First-principles data

| Compound | Case | Theory | Remark | Core-level Rh 3d5/2 binding energy (from the Fermi level, calibrated to one measured line) [eV] | Core-level Rh 3d5/2 binding-energy shift (relative to the substrate's own line) [eV] |
|---|---|---|---|---|---|
| bare Rh(111) | surface Rh atom (bonded to 9 Rh, and to Cl and Ta of the adsorbate; 0.2 Å above the adsorbate-free surface's top heavy atom; one of 2 alike) beside intact adsorbed TaCl5, coverage 1.01 per nm² | RPBE ΔSCF on r2SCAN+rVV10 geometries | its lab check passed, but had no case like this | 307.01 | -0.21 |